MgZn3S2Se2 (space group R3m), +0.5% uniaxial strain along [0001] / LDA / E<sub>strain</sub>: 0.175 meV/atom / uniaxial normal stress (compression negative): 0.543 GPa
lithium hafnium chloride (space group No. 148), uniaxially strained by -3% along [11-20], zero transverse strain / rVV10 / E<sub>strain</sub>: 3.398 meV/atom / uniaxial normal stress (compression negative): -1.699 GPa
ordered Mg<sub>0.75</sub>Hg<sub>0.25</sub>S (space group No. 65), shear strain of +3.6% between the [100] and [010] directions / r²SCAN / E<sub>strain</sub>: 3.511 meV/atom / tangential stress: 1.676 GPa
YAlO3 (space group Imma), -1% uniaxial strain along [100] / r²SCAN / E<sub>strain</sub>: 1.159 meV/atom / uniaxial normal stress (compression negative): -3.691 GPa
B<sub>2</sub>AsSb (space group No. 160), under uniaxial strain of -3% in the [1-100] direction / LDA / E<sub>strain</sub>: 11.68 meV/atom / uniaxial normal stress (compression negative): -8.031 GPa
Pb<sub>2</sub>Ti<sub>3</sub>O<sub>8</sub> (space group No. 12), (010) in-plane biaxial strain of +0.5% / GGA-PBEsol / E<sub>strain</sub>: 0.321 meV/atom / mean in-plane stress σ<sub>∥</sub> (positive = tensile): 0.751 GPa
Si<sub>2</sub>CN<sub>4</sub> (space group No. 41), shear strain of +2.25% between the [001] and [100] directions / r²SCAN+D3(BJ)-ATM / E<sub>strain</sub>: 1.844 meV/atom / tangential stress: 2.005 GPa
MgCdPt2In2 (space group P-4m2), +2% biaxial strain in the (001) plane, other dimensions held / HSEsol (remark: doubtful) / E<sub>strain</sub>: 10.38 meV/atom
YGaN<sub>2</sub> (space group No. 115), under uniaxial strain of -0.5% in the [100] direction / GGA-PBEsol / E<sub>strain</sub>: 0.199 meV/atom / uniaxial normal stress (compression negative): -0.724 GPa
LiIBr₂ (space group P6₃/mmc), +2% strain along [11̄00], no Poisson relaxation / MACE-MPA-0 (machine-learned potential) / E<sub>strain</sub>: 0.923 meV/atom / uniaxial normal stress (compression negative): 0.455 GPa
ordered Sc<sub>0.25</sub>In<sub>0.5</sub>Al<sub>0.25</sub>N (space group No. 65), under uniaxial strain of -1% in the [001] direction / PET-MAD-S 1.6 (machine-learned potential) / E<sub>strain</sub>: 1.165 meV/atom / uniaxial normal stress (compression negative): -3.405 GPa
Cu<sub>2</sub>HgSnS<sub>4</sub> (space group No. 121), under uniaxial strain of +2% in the [110] direction / r²SCAN+SOC / E<sub>strain</sub>: 1.950 meV/atom / uniaxial normal stress (compression negative): 1.474 GPa
Cu2CdSnTe4 (space group I-42m), -1.6% uniaxial strain along [001] / GGA-PBEsol / E<sub>strain</sub>: 0.814 meV/atom / uniaxial normal stress (compression negative): -0.538 GPa
GaAl<sub>2</sub>N<sub>3</sub> (space group No. 44), under uniaxial strain of +1.5% in the [001] direction / MACE-MPA-0 (machine-learned potential) / E<sub>strain</sub>: 1.286 meV/atom / uniaxial normal stress (compression negative): 2.537 GPa
YBiO<sub>2</sub>I<sub>2</sub> (space group No. 99), (001) in-plane biaxial strain of +2% / LDA / E<sub>strain</sub>: 7.722 meV/atom / mean in-plane stress σ<sub>∥</sub> (positive = tensile): 2.693 GPa
AlBN<sub>2</sub> (space group No. 115), uniaxially strained by -4.5% along [100], zero transverse strain / SCAN+rVV10 / E<sub>strain</sub>: 34.54 meV/atom / uniaxial normal stress (compression negative): -31.92 GPa
B19 MoRh (space group Pmma), +2.4% uniaxial strain along [010] / HSE (remark: doubtful) / E<sub>strain</sub>: 12.50 meV/atom
InGaAl2N4 (space group I-42m), -2.4% biaxial strain in the (001) plane / GGA-PBEsol / E<sub>strain</sub>: 10.59 meV/atom / mean in-plane stress σ<sub>∥</sub> (positive = tensile): -5.973 GPa
InGa2N3 (space group P3m1), +2.4% biaxial strain in the (0001) plane, other dimensions held / r²SCAN / E<sub>strain</sub>: 17.27 meV/atom / mean in-plane stress σ<sub>∥</sub> (positive = tensile): 8.672 GPa
rhombohedral potassium niobium oxide, shear strain of +4.5% between the [11-20] and [1-100] directions / r²SCAN / E<sub>strain</sub>: 6.048 meV/atom / tangential stress: 3.295 GPa
MgPt5 (space group Cmmm), +1.5% uniaxial strain along [100], other dimensions held / PET-OMAD-S (machine-learned potential) / E<sub>strain</sub>: 3.107 meV/atom / uniaxial normal stress (compression negative): 4.361 GPa
AgSc2AsSe2 (space group I-4m2), +2% uniaxial strain along [100] / vdW-DF3-opt2 / E<sub>strain</sub>: 0.774 meV/atom / uniaxial normal stress (compression negative): 0.442 GPa
wurtzite beryllia (space group No. 186), shear strain of +1.8% between the [11-20] and [0001] directions / r²SCAN / E<sub>strain</sub>: 1.022 meV/atom / tangential stress: 2.638 GPa
InGaSSe (space group Cm), -2.25% biaxial strain in the (001) plane, other dimensions held / r²SCAN+D3(BJ) / E<sub>strain</sub>: 11.57 meV/atom / mean in-plane stress σ<sub>∥</sub> (positive = tensile): -3.516 GPa
chalcostibite CuSbS2 (space group Pnma), -1.6% uniaxial strain along [010] / r²SCAN / E<sub>strain</sub>: 1.428 meV/atom / uniaxial normal stress (compression negative): -1.369 GPa
post-perovskite magnesium metagermanate (space group No. 63), (010) in-plane biaxial strain of +1% / SCAN / E<sub>strain</sub>: 2.392 meV/atom / mean in-plane stress σ<sub>∥</sub> (positive = tensile): 4.749 GPa
ordered InP<sub>0.2</sub>Sb<sub>0.8</sub> (space group No. 160), (0001) in-plane biaxial strain of -3% / MACE-MPA-0 (machine-learned potential) / E<sub>strain</sub>: 17.71 meV/atom / mean in-plane stress σ<sub>∥</sub> (positive = tensile): -2.819 GPa
Sr<sub>2</sub>ScSbO<sub>6</sub> (space group No. 87), (110) in-plane biaxial strain of +1.6% / MACE-MPA-0 (machine-learned potential) / E<sub>strain</sub>: 6.441 meV/atom / mean in-plane stress σ<sub>∥</sub> (positive = tensile): 4.657 GPa
CdAl<sub>4</sub>P<sub>4</sub>Te (space group No. 160), under uniaxial strain of -1% in the [11-20] direction / SevenNet-0 (machine-learned potential) / E<sub>strain</sub>: 0.537 meV/atom / uniaxial normal stress (compression negative): -0.737 GPa
CdPb<sub>2</sub>S<sub>3</sub> (space group No. 71), (001) in-plane biaxial strain of -0.8% / SevenNet-l3i5 (machine-learned potential) / E<sub>strain</sub>: 0.991 meV/atom / mean in-plane stress σ<sub>∥</sub> (positive = tensile): -0.800 GPa
Mg2SeTe (space group R-3m), -1.6% biaxial strain in the (0001) plane / WC / E<sub>strain</sub>: 4.203 meV/atom / mean in-plane stress σ<sub>∥</sub> (positive = tensile): -1.867 GPa
RbTaF<sub>3</sub> (space group No. 221), (001) in-plane biaxial strain of -2.25% / PET-OMAD-S (machine-learned potential) / E<sub>strain</sub>: 8.303 meV/atom / mean in-plane stress σ<sub>∥</sub> (positive = tensile): -4.199 GPa